Computed values

We ran DFT (r2SCAN) on GaNi6Si in #123 and found that its ρ is 8.70 g/cc, its signed distance to the hull of all other phases (positive above) is -2 meV atom⁻¹, its cohesive energy (E_coh) is 4.79 eV/atom and its DOS at the Fermi level is 0.63 per eV per atom.
We ran DFT (r2SCAN) on ZnTi2O in #194 and found that its E_f is -1.42 eV/atom.
We ran r²SCAN+rVV10 on Sn3Bi2Se6 in #166 (remark: without spin-orbit coupling) and found that its calculated E_gap is 0.30 eV.
When ZnLi2SiTe4 in #82 is calculated with hybrid DFT (HSE06), the calculated smallest valence-to-conduction band separation at the same k-point is 2.66 eV, the calculated energy gap including spin-orbit interaction is 2.22 eV, the ρ is 4.37 g/cc and the signed distance to the hull of all other phases (positive above) is -8 meV atom⁻¹.
When caesium hexafluorocobaltate(IV) (Cs2CoF6) in #225 is calculated with r²SCAN+U (remark: the magnetic order is undecided), the site magnetic moment (max.) is 0.91 μB, the volume magnetization μ_0M is 0.07 T and the energy of the lowest non-ferromagnetic order relative to the ferromagnetic state is 0.0 meV per magnetic atom.
We ran DFT (PBEsol) on molybdenum boron carbide (Mo2BC) in #63 and found that its volume is 10.2 Å^3/atom.
We ran r²SCAN+rVV10 on GaIr3Mo3 in #176 and found that its ρ is 15.16 g/cc, its signed distance to the hull of all other phases (positive above) is 152 meV atom⁻¹, its cohesive energy (E_coh) is 6.47 eV/atom and its DOS at the Fermi level is 0.47 per eV per atom.
We ran DFT (r2SCAN) on a (20-21)-oriented CuPt4Ba surface in #187 and found that its surface energy γ is 1.44 J m⁻².
When IrCa2O4 in #189 is calculated with DFT (r2SCAN), the ρ is 6.65 g/cc, the signed distance to the hull of all other phases (positive above) is 44 meV atom⁻¹, the cohesive energy (E_coh) is 5.48 eV/atom and the DOS at the Fermi level is 0.18 per eV per atom.
When Ga7In6SbP14 in #146 is calculated with r²SCANh, the magnetic moment per atom is 0.00 Bohr magnetons per atom.
When Ni2Lu2Br in #194 is calculated with DFT (r2SCAN), the calculated E_gap is 0.00 eV.
We ran DFT (r2SCAN) on a neutral Zr vacancy in Zr5Pd4CuSn5 in Imm2 (Zr-rich) and found that its defect formation enthalpy ΔH_f is 0.60 eV.
We ran hybrid DFT (HSE06) on SnAu2BaSe4 in #89 and found that its calculated E_gap is 1.30 eV.
When pyrochlore yttrium zirconate is calculated with DFT (r2SCAN), the E_f is -3.79 eV/atom. Experimentally, Y2Zr2O7 (Fm-3m) has a formation enthalpy of -985.18 kcal/mol (298 K).
We ran r²SCAN+rVV10 on Ru2Ba5O9Cl2 in #194 and found that its compression modulus is 60 GPa.
We ran DFT (r2SCAN) on neutral V_O in clinopyroxene TiNaSi2O6 and found that its change in total supercell magnetisation on introducing a vacancy is 0.00 μB.
We ran DFT (r2SCAN) on Ti7Ga4O16 in #166 (remark: the magnetic order is undecided) and found that its magnetic moment per atom is 0.00 Bohr magnetons per atom.
We ran DFT (r2SCAN) on barium iridium trioxide (BaIrO3) in #62 and found that its shear modulus is 29 GPa and its Young's modulus is 79 GPa.
When Ag_i in ordered In2Se1.5S1.5 in #109 is calculated with DFT (r2SCAN) (remark: may include the filling of a band), the binding energy (BE) of one additional Ag atom is 0.05 eV.
We ran DFT (r2SCAN) on neutral V_O in W4Cu2O11Te2 in #139 (O-rich) and found that its defect formation enthalpy ΔH_f is 4.30 eV.
We ran hybrid DFT (HSE06) on Bi2BaTe2O12 in #147 and found that its calculated E_gap is 2.89 eV.
We ran r²SCAN+rVV10 on CuAu-I ordered In0.5Ga0.5As and found that its ρ is 5.50 g/cc, its signed distance to the hull of all other phases (positive above) is 23 meV atom⁻¹ and its cohesive energy (E_coh) is 3.32 eV/atom.
When a (001)-oriented Sn2Sr3O7 surface in #36 is calculated with DFT (r2SCAN), the E_vac − E_VBM is 4.35 eV.
When Al3Ag2Li3Se6Br2 in #217 is calculated with hybrid DFT (HSE06), the calculated E_gap is 3.29 eV.
We ran DFT (LDA) on a (151)-oriented Ni8P surface in #65 and found that its vacuum work function is 5.45 eV.
We ran hybrid DFT (HSE06) on NdTa3O9 in Pmc21 (remark: 4f levels left out) and found that its calculated E_gap is 4.09 eV.
When (NO2)7Pd(NO)(PF6)8 in Pm is calculated with HSE06+D3, the volume is 12.6 Å^3/atom.
When Y5Ge4Se14 in C2/m is calculated with r²SCAN+rVV10, the shear modulus is 14 GPa and the Young's modulus is 35 GPa.
When a (0001)-oriented Au2Hf2N surface in #164 (slab: large) is calculated with DFT (r2SCAN), the r²SCAN adsorption energy of F is -0.33 eV.
When Al2PdNi in #225 is calculated with DFT (r2SCAN), the magnetic moment per atom is 0.00 Bohr magnetons per atom.
We ran DFT (r2SCAN) on Ba31O31HBr in #1 and found that its compression modulus is 66 GPa.
We ran DFT (r2SCAN) on H_i in ordered TiGe1.5Si0.5 in #20 and found that its binding energy (BE) of one additional H atom is -0.50 eV, its V(host + one H atom) − V(host) is 2.7 Å^3 and its change in total cell magnetisation on addition of one hydrogen atom is 0.00 μB.